Calculated properties

| compound | symmetry | system | experiment | method | remark | ionization potential (IP) [eV] |
|---|---|---|---|---|---|---|
| InGaNAs | - | (11-20) film, about 8 Å thick (on the ordered crystal's own axes), with P for the outermost As | - | HSE06 hybrid DFT | - | 5.63 |
| orthorhombic TiSiO4 | Cmmm | (100)-oriented surface, 9.5 Å thick layer | - | revTPSS | - | 7.50 |
| HfTiO4 | P21 | (100) surface, 9.7 Å film | - | AM05 | - | 7.14 |
| chalcopyrite AgAlTe2 | - | (110)-oriented surface, 13.2 Å thick layer | - | SCAN | - | 5.50 |
| BaCdPF | P4/nmm | (100) surface, 10.9 Å film | - | DFT (PBEsol) | - | 3.67 |
| tetragonal LiSbO2 | P4mm | sheet, 1 monolayer | - | rVV10 | doubtful | 5.03 |
| rhombohedral Mo3WS4Se4 | R3m | sheet, number of layers: 2 | - | HSE06 hybrid DFT | doubtful | 4.86 |
| monoclinic Sb4SeTe5 | C2/m | (010)-oriented surface, 4.2 Å thick layer | - | DFT (PBE) | - | 4.53 |
| TiO2 | - | (110) film, with a thickness of about 10 Å | - | HSE03 | - | 8.36 |
| rock-salt RbF | - | (001)-oriented surface, 11.5 Å thick layer | - | DFT (PBEsol) | - | 5.73 |
| wurtzite AlN | P63mc | (10-10) surface, 5.4 Å film | AlN (P63mc): ionisation energy = 9.5 eV (air-exposed epitaxial film, unchanged after sputter and anneal, synchrotron ARUPS) | PBEsol+D3(BJ) | - | 5.78 |
| gamma-AlH3 | - | (010)-oriented surface, 7.3 Å thick layer | - | DFT (PBEsol) | doubtful: the cells may differ in a second way, such as a distortion that only some of them made, so their differences needn't come from the stated change | 7.00 |
| Ga2TeSe | - | sheet | - | r2SCAN meta-GGA | doubtful | 5.45 |
| ferroelectric LiNbO3 | - | (11-20)-oriented surface, 5.2 Å thick layer | - | DFT (PBE) | - | 6.32 |
| GeBi2Te4 | R3m | sheet, 1 layer | - | rev-vdW-DF2 | doubtful | 4.81 |
| trigonal InAl2P2As | P3m1 | (11-20)-oriented surface, 6.0 Å thick layer | - | HSE06@PBE | - | 5.85 |
| rhombohedral B2NP | R3m | (11-20)-oriented surface, 7.2 Å thick layer | - | PW91 | - | 4.99 |
| monoclinic HfSnS4 | C2/m | sheet, 1 monolayer | - | DFT (PBEsol) | - | 6.54 |
| monoclinic In3PAsSb | Cm | (010)-oriented surface, 6.5 Å thick layer | - | WC | - | 4.82 |
| CuPt-ordered InGaAs2 | R3m | (11-20)-oriented surface, 6.2 Å thick layer | - | r2SCAN meta-GGA | - | 5.20 |
| HfTiS4 | P2/m | sheet, 2 layers | - | DFT (PBEsol) | - | 6.09 |
| monoclinic Mo2S3Se | Cm | sheet, number of layers: 2 | - | r2SCAN+rVV10 | doubtful | 5.88 |
| romarchite (SnO) | - | sheet, number of layers: 4 | SnO (P4/nmm): ionisation energy = 4.65 eV (film, p-type, measured in air, photoelectron spectroscopy in air) | PBE+D3(BJ) | - | 4.22 |
| β-HgS | F-43m | (110) surface, 12.5 Å film | HgS (phase not stated): ionisation energy = 5.9 eV (photoelectric threshold) | r2SCAN+rVV10 | - | 5.77 |
| trigonal MgZnO2 | P3m1 | (11-20)-oriented surface, 4.9 Å thick layer | - | DFT-LDA | - | 6.09 |
| wurtzite InP | P63mc | (10-10)-oriented surface, 14.3 Å thick layer | InP (F-43m): ionisation energy = 5.75 eV | r2SCAN meta-GGA | - | 5.30 |
| HgCdSTe | P3m1 | (11-20) surface, 4.4 Å film | - | r2SCAN meta-GGA | - | 5.82 |
| ZnO | - | (10-10) film, roughly 11 Å in thickness, outermost Zn sites occupied by Cd | - | WC | - | 5.30 |
| vacancy-ordered double perovskite Rb2TeCl6 | - | (111)-oriented surface, 12.2 Å thick layer | - | r2SCAN meta-GGA | - | 6.28 |
| orthorhombic GeSe2 | Fdd2 | (010)-oriented surface, 9.7 Å thick layer | - | PBE0@PBE | - | 6.85 |
| trigonal NaLiAl2S4 | P3m1 | (11-20)-oriented surface, 9.6 Å thick layer | - | DFT (PBE) | - | 5.79 |
| CuPt-ordered Ga2AsSb | - | (11-20)-oriented surface, 10.4 Å thick layer | - | DFT (PBE) | - | 4.66 |